We ran PBEsol ΔSCF on r2SCAN+rVV10 geometries on a surface Ru atom (bonded to 9 Ru, and to C of the adsorbate; 0.2 Å above the adsorbate-free surface's top heavy atom) beside intact adsorbed 1,3-dimethylimidazol-2-ylidene on bare Ru(0001) slab (adsorption density 0.99 nm⁻²) (remark: its lab check passed, but had no case like this) and found that its Ru 3d5/2 core-level binding energy relative to E$_F$ (calibrated against one experimental peak) is 279.86 eV and its XPS chemical shift of Ru 3d5/2 from the substrate component is -0.13 eV.